DFT results

LAK on r2SCAN geometries predicts that an In atom (bonded to 4 O; to 5 O without the defect; 2.72 Å from the defect) at an O vacancy holding two H (charge +2; as one H on metal and a hydroxyl; the missing O was bonded to 2 In and 2 Zn; nearest metals Zn at 1.9 Å, Zn at 2.0 Å, In at 2.3 Å, In at 2.7 Å and Ga at 3.5 Å) in amorphous InGaZnO4 of low density (5.24 g/cm³) (remark: such values missed their lab check, which had only other elements; a learned potential made the glass) has a QCC C_Q for In-115 of -106 MHz.
HSE06 on r2SCAN geometries gives an In atom (bonded to 5 O; to 4 O without the defect; 2.59 Å from the defect) at interstitial H (charge +1; as a hydroxyl; nearest metals In at 2.6 Å, Zn at 2.6 Å, In at 2.7 Å, In at 3.1 Å and In at 3.2 Å) in non-crystalline In-Zn oxide of metal composition In:Zn = 2:1 (remark: such values missed their lab check, which had only other elements; a learned potential made the glass; includes a lasting rearrangement of the glass) a QCC C_Q for In-115 of -121 MHz.
LAK on r2SCAN geometries predicts that an In atom (bonded to 5 O; 3.76 Å from the defect) at interstitial H (charge +1; as a hydroxyl; nearest metals In at 2.6 Å, In at 2.6 Å, In at 2.7 Å, In at 3.1 Å and In at 3.3 Å) in amorphous In-Ga-Zn oxide (In:Ga:Zn = 3:1:2) (remark: such values missed their lab check, which had only other elements; a learned potential made the glass; the sign means little, as η is near 1) has a QCC C_Q for In-115 of -115 MHz.
HSE06 on r2SCAN geometries predicts that an In atom (bonded to 5 O; 3.84 Å from the defect) at interstitial H (charge +1; as a hydroxyl; nearest metals Ga at 2.4 Å, In at 2.6 Å, In at 2.9 Å, In at 3.1 Å and In at 3.3 Å) in In-Ga-Zn oxide (amorphous, 10:1:1 metal atomic ratio) (remark: such values missed their lab check, which had only other elements; a learned potential made the glass; includes a lasting rearrangement of the glass) has a QCC C_Q for In-115 of 254 MHz.
HSE06 on r2SCAN geometries predicts that an In atom (bonded to 5 O; 3.87 Å from the defect) at interstitial H (charge +1; as a hydroxyl; nearest metals Ga at 2.4 Å, In at 2.7 Å, Ga at 3.0 Å, Ga at 3.0 Å and In at 3.1 Å) in amorphous In-Ga oxide (In:Ga = 1:1) (remark: such values missed their lab check, which had only other elements; a learned potential made the glass) has a QCC C_Q for In-115 of -184 MHz.
LAK on r2SCAN geometries predicts that an In atom (with a share of the trapped electrons; neighbours O at 2.09, 2.14, 2.17 and 2.37 Å; nearest metal Ga at 2.91 Å; 1.74 Å from the defect) at an O vacancy (charge 0; the missing O was bonded to 1 In and 2 Ga; nearest metals In at 1.7 Å, Ga at 1.8 Å, Ga at 2.5 Å, Ga at 3.3 Å and In at 3.4 Å) in non-crystalline In-Ga oxide of metal composition In:Ga = 2:1 (remark: such values missed their lab check, which had only other elements; a learned potential made the glass; includes a lasting rearrangement of the glass) has a QCC C_Q for In-115 of 401 MHz and an electric field gradient asymmetry parameter of 0.07.
r²SCAN gives an In atom (bonded to 6 O; 3.83 Å from the defect) at interstitial H (charge -1; as a hydroxyl; nearest metals In at 2.3 Å, Zn at 2.4 Å, In at 2.5 Å, Zn at 2.5 Å and In at 2.7 Å) in amorphous In-Ga-Zn oxide (In:Ga:Zn = 4:1:1) (remark: such values missed their lab check, which had only other elements; a learned potential made the glass; it may ionize in a larger cell; metals trap two of the electrons, and in HSE06 such forms are almost never as stable as charge +1; the sign means little, as η is near 1) a QCC C_Q for In-115 of -117 MHz and an electric field gradient asymmetry parameter of 0.97.
LAK on r2SCAN geometries gives an In atom (bonded to 5 O at 2.08 to 2.58 Å) in In-Ga-Zn oxide (amorphous, 2:2:1 metal atomic ratio) (quenched sample no. 5, free of defects) (remark: such values missed their lab check, which had only other elements; a learned potential made the glass) a QCC C_Q for In-115 of -192 MHz.
HSE06 on r2SCAN geometries gives an In atom (bonded to 6 O; 2.62 Å from the defect) at interstitial H (charge +1; as a hydroxyl; nearest metals In at 2.6 Å, In at 2.6 Å, In at 2.8 Å, In at 2.8 Å and In at 3.5 Å) in non-crystalline In2O3 (remark: such values missed their lab check, which had only other elements; a learned potential made the glass; the sign means little, as η is near 1) a QCC C_Q for In-115 of 134 MHz.
HSE06 on r2SCAN geometries predicts that an In atom (with a share of the trapped electrons; neighbours O at 2.12, 2.14 and 2.30 Å; nearest metal Ga at 2.71 Å; 2.6 Å from the defect) at an O vacancy holding one H (charge -1; as H on metal; the missing O was bonded to 1 Ga and 2 Zn; nearest metals Zn at 2.0 Å, Zn at 2.0 Å, Ga at 2.1 Å, In at 2.6 Å and Ga at 3.3 Å) in In-Ga-Zn oxide (amorphous, 5:1:3 metal atomic ratio) (remark: such values missed their lab check, which had only other elements; a learned potential made the glass; metals trap two of the electrons, and in HSE06 such forms are almost never as stable as charge +1) has a QCC C_Q for In-115 of 386 MHz and an electric field gradient asymmetry parameter of 0.78.
LAK on r2SCAN geometries gives an In atom (bonded to 6 O; 3.66 Å from the defect) at an O vacancy holding one H (charge +1; as H on metal; the missing O was bonded to 2 In and 2 Zn; nearest metals Zn at 1.9 Å, In at 2.1 Å, In at 2.3 Å, Zn at 2.9 Å and Zn at 3.5 Å) in amorphous In-Zn oxide (In:Zn = 1:2) (remark: such values missed their lab check, which had only other elements; a learned potential made the glass) a QCC C_Q for In-115 of 277 MHz.
r2SCAN with semicore states predicts that an In atom (bonded to 5 O at 2.15 to 2.30 Å) in non-crystalline In-Ga oxide of metal composition In:Ga = 3:1 (quenched sample no. 3, free of defects) (remark: such values missed their lab check, which had only other elements; a learned potential made the glass) has a QCC C_Q for In-115 of 270 MHz.